[GGA-PBE] Li2Mn3V2Cl12 (space group C2/m): calculated band gap = 0.84 eV
[HSE06+D3] B2Se2S (space group Cmcm, orthorhombic): net moment = 0.00 μB/atom
[r2SCAN meta-GGA] BaRh2Zn3 (space group Cmcm): density = 7.71 g/cm³, cohesive energy = 3.32 eV/atom, states at Fermi level = 0.36 per eV per atom
[r2SCAN+U] Mn5F14 (space group P-1, triclinic): density = 3.64 g/cm³, states at Fermi level = 0.16 per eV per atom
[PBEsol+U+V (U and V by linear response)] CoCO3 (space group R-3c): largest moment of an atom by PBEsol+U+V = 2.65 μB
[GGA-PBE] Cu3TaSe2S2 (space group Cmm2): net moment = 0.00 μB/atom
[r2SCAN meta-GGA] Ta2MnB2 (space group P4/mbm): density = 13.01 g/cm³, energy above competing phases = 10 meV/atom, cohesive energy = 7.00 eV/atom, states at Fermi level = 0.41 per eV per atom
[GGA-PBE] Hf(SeO3)2 (space group P-3, trigonal): calculated least direct gap = 4.42 eV